Calculations on FeNi2Au [R-3m] with PBEsol+DMFT yield a computed energy gap of 0.00 eV.

Calculations on CaV2O4 [Fd-3m, no. 227] with SCAN yield a computed energy gap of 0.00 eV. Measurements on CaV2O4 (calcium ferrite type, Pnma) find an optical gap of 0.07 eV (polycrystal, optical conductivity).

Calculations on HfTaSnTe6 [P3m1, no. 156] (+3% axial strain in the [11-20] direction) with MVS yield a computed energy gap of 0.00 eV.

Calculations on VSe [P6_3/mmc, no. 194] (+1.6% axial strain in the [1-100] direction) with GGA-PBEsol (remark: not the ground state) yield a computed energy gap of 0.00 eV.

Calculations on Ni4Si [P4/nmm] with GGA-PBEsol yield a computed energy gap of 0.00 eV.

With GGA-PBEsol, we obtain for sanmartinite (ZnWO4) (+2% axial strain in the [001] direction) a computed energy gap of 2.81 eV.

Calculations on Ni5Co2SiGe3 [P3m1] with GGA-PBEsol yield a computed energy gap of 0.00 eV.

With r2SCANh, we obtain for K3BiAs6Se12 [P-3, no. 147] a computed energy gap of 2.31 eV.

With HISS, we obtain for Ru2FeAl [Fm-3m, no. 225] (remark: not the ground state) a computed energy gap of 0.00 eV.

With AK13, we obtain for Au2Al2SeS3 [C2] (on the lattice of Ag2Al2SeS3) a computed energy gap of 2.72 eV.

Calculations on anticotunnite Li2O (biaxial ε∥ = +3%, (100) plane) with LDA yield a computed energy gap of 5.14 eV. Experimentally, unstrained Li2O (Fm-3m) has a band gap of 8.0 eV (single crystal).

With DD-RSH-CAM, we obtain for BaGa2B2O7 [R32, no. 155] a computed energy gap of 8.27 eV.

Calculations on rocksalt PuSb with mBEEF yield a computed energy gap of 0.00 eV.

Calculations on C6H4ClP3 [P-1, no. 2] with LDA yield a computed energy gap of 0.64 eV.

Calculations on CrIBr2 [C2] (spins alternating (100) planes) with HSE12 yield a computed energy gap of 2.63 eV.

With AK13, we obtain for In2Ga2Al2SbN5 [C2] a computed energy gap of 0.00 eV.

With r²SCAN, we obtain for Ba3CaS4 [P4/mmm] a computed energy gap of 2.49 eV.

Calculations on LaPdCuLi [R3m, no. 160] (+2.4% [11-20]/[1-100] shear strain) with vdW-DF2 yield a computed energy gap of 0.00 eV.

With HSE, we obtain for Na2InGaTe4 [Pmm2, no. 25] a computed energy gap of 1.25 eV.

Calculations on SrCoHgGa2 [P4/mmm, no. 123] with rSCAN yield a computed energy gap of 0.00 eV.

With GLLB-SC, we obtain for LiAg2PCl6 [R3, no. 146] (biaxial ε∥ = -3%, (0001) plane) a computed energy gap of 5.51 eV.

With PBEsol+DMFT, we obtain for corundum-type V2O3 [R-3c] (at 6 GPa) a computed energy gap of 0.00 eV. As measured, V2O3 (phase not stated) at ambient pressure has a band gap of 0.66 eV (low-temperature insulating phase).

With M06-SX, we obtain for K2BaIrO4 [I-4m2, no. 119] (biaxial ε∥ = +1%, (001) plane) a computed energy gap of 2.98 eV.

Calculations on CaAg2Si2 [I4/mmm, no. 139] with OFR2 yield a computed energy gap of 0.00 eV.

Calculations on InGa2 [I4/mmm, no. 139] (at the lattice parameters of InSn2) with vdW-DF3-opt1 yield a computed energy gap of 0.00 eV.

With evGW0@r2SCAN, we obtain for InSc2Al4N7 [R3m, no. 160] (biaxial ε∥ = +2%, (0001) plane) a computed energy gap of 2.83 eV.

Calculations on 4H-SiC (+3% [1-100]/[11-20] shear strain) with HSE yield a computed energy gap of 2.92 eV. In the lab, unstrained SiC (4H, P63mc) shows a band gap of 3.23 eV (approximate).

Calculations on Ga2Al4AsSb5 [Pmm2] with HSE yield a computed energy gap of 1.22 eV.

Calculations on NiNbGe2 [P4/nmm, no. 129] (NSP calculation) with LDA yield a computed energy gap of 0.00 eV.

With rVV10, we obtain for C10H4N2S2 [P-1, no. 2] (biaxial ε∥ = -1%, (010) plane) a computed energy gap of 1.57 eV.

Calculations on CoPdSi2 [Pmc21] with r²SCAN yield a computed energy gap of 0.00 eV.

Calculations on KCs3I4 [Cmmm, no. 65] with HSE yield a computed energy gap of 4.79 eV.